Relaxed structures from a DFT study of MgZnO2 (Pmc21) with Zr on 6.25% of the Zn sites (1.3×10²¹ cm⁻³); ordered alloy, periodic array of neutral dopants, at the undoped r2SCAN lattice

They can include metastable forms, forms that only their symmetry keeps from distorting, and reference structures, such as a clean host or a free molecule. Many lattices were held, and may come from another functional.

A doped cell (16 Mg, 32 O, 15 Zn and 1 Zr atoms), relaxed in r2SCAN on the undoped crystal's lattice:
64
Lattice="6.5291 5.614 5.1527 -6.5291 -5.614 5.1527 6.5291 -5.614 -5.1527" pbc="T T T"
Zn 4.776 -3.698 -2.632
Mg 3.239 -6.572 -2.545
Zr 8.162 -3.741 -2.372
O 6.405 -4.751 -2.111
O 3.252 -4.689 -1.965
O 8.163 -3.936 -0.339
Mg 0.018 -4.655 0.002
Mg 3.249 -4.655 0.002
Mg 6.441 -4.734 -0.029
Zn 1.633 -1.886 -0.031
Zn 4.941 -1.873 0.005
Zn 1.633 -7.411 0.174
O 4.886 -3.759 0.569
O 1.633 -3.749 0.601
Zn 8.162 -2.123 0.6
O -0.003 -0.949 0.568
O 3.269 -0.949 0.567
O 6.542 -0.899 0.601
O 9.783 -0.899 0.601
O 1.633 -9.427 0.685
O -0.055 -6.496 0.664
O 3.32 -6.496 0.665
Mg -0.048 -1.047 2.515
Mg 3.314 -1.047 2.514
Zn 5.019 1.916 2.521
Mg -0.052 -6.465 2.612
Mg 3.317 -6.465 2.613
Zn -1.703 -3.741 2.566
Zn 1.633 -3.711 2.583
Zn 4.969 -3.741 2.567
Zn 8.162 -3.599 2.567
Mg 6.555 -0.958 2.608
Zn 8.162 1.861 2.564
O 1.632 -7.399 2.951
O 3.39 0.862 3.041
O 1.633 -1.802 3.15
O -1.628 -7.469 3.164
O -3.294 -4.705 3.2
O 6.56 -4.706 3.199
O -0.015 -4.615 3.185
O 3.28 -4.615 3.186
O -1.659 -1.869 3.168
O 4.925 -1.869 3.168
O 6.543 0.925 3.188
O 8.162 -1.707 3.423
Mg -3.248 -4.689 5.143
Mg 0.016 -4.652 5.147
Mg 3.25 -4.652 5.147
Mg 6.514 -4.689 5.143
Zn -1.651 -1.876 5.147
Zn 1.633 -1.856 5.148
Zn 4.917 -1.876 5.147
Mg 3.355 0.879 5.122
Zn 4.854 3.741 5.158
O -1.631 -3.755 5.715
O 4.898 -3.755 5.715
O 1.633 -3.732 5.733
O 4.91 1.855 5.721
O -0.01 -0.943 5.762
O 3.276 -0.944 5.762
Mg 0.016 -0.946 7.737
Mg 3.25 -0.946 7.737
O -1.636 -1.855 8.317
O 1.633 -1.879 8.298
